| Crystal | Symmetry | System | Method | Remark | Surface energy γ [J m-2] | experiment |
|---|---|---|---|---|---|---|
| NaCl-type CdS | - | (001) slab, film 8.1 angstroms in thickness | PET-OMat-S+D3(BJ) (machine-learned potential) | - | 0.58 | - |
| lithium scandium indium oxide Li2ScInO4 | I-4m2, No. 119 | (100) slab, film 4.2 angstroms in thickness | DFT-PBE | doubtful: it includes the strain energy of another functional's geometry | 0.66 | - |
| tungsten nitride WN | P63mc, No. 186 | (10-10) slab, film 10.1 angstroms in thickness | DFT-PBEsol | doubtful: it includes the strain energy of another functional's geometry | 1.52 | - |
| Ni3Sn | Pmmn | (100) surface, 8.6 Å film | DFT-r2SCAN | doubtful: it includes the strain energy of another functional's geometry | 1.61 | - |
| B2NP | R3m, No. 160 | (11-20) slab, film 8.7 angstroms in thickness | DFT-r2SCAN | doubtful: it includes the strain energy of another functional's geometry | 0.45 | - |
| L11 CuNi | R-3m, No. 166 | (11-20) slab, film 6.2 angstroms in thickness | EAM (force field) | - | 2.79 | - |
| Na2BrCl | P4/mmm, No. 123 | (110) slab, film 5.8 angstroms in thickness | PET-OMAD-S (machine-learned potential) | - | 0.14 | - |
| L21 Zn2AgAu | - | (110) slab, film 4.4 angstroms in thickness | DFT-PBEsol | - | 0.96 | - |
| MnFeB2 | Pmc21 | (010) surface, 4.0 Å film | MACE-MPA-0 (machine-learned potential) | - | 2.64 | - |
| gamma-CuTi | P4/nmm, No. 129 | (101) slab, film 13.8 angstroms in thickness | DFT-PBE | - | 2.15 | - |
| In | Im-3m | (001) surface, 9.3 Å film | DFT-r2SCAN | - | 0.40 | In (phase not stated): mean surface energy 0.674 J/m² (high temperature, printed temperature unit doubtful) |
| intermetallic VMoPt4 | C2/m, No. 12 | (100) slab, film 4.2 angstroms in thickness | MACE-MPA-0 (machine-learned potential) | - | 2.02 | - |
| tr3-CaSi2 | - | (10-11) slab, film 12.9 angstroms in thickness | SevenNet-0 (machine-learned potential) | - | 0.71 | - |
| hexagonal NbSi2 | - | (0001) slab, film 10.9 angstroms in thickness | DFT-PBEsol | - | 2.54 | - |
| cadmium mercury selenide Cd3Hg2Se5 | I-4m2, No. 119 | (100) slab, film 6.5 angstroms in thickness | DFT (LDA) | doubtful: it includes the strain energy of another functional's geometry | 0.44 | - |
| intermetallic Na3Pb2 | C2/m, No. 12 | (110) slab, film 15.2 angstroms in thickness | DFT-PBEsol | doubtful: it includes the strain energy of another functional's geometry | 0.37 | - |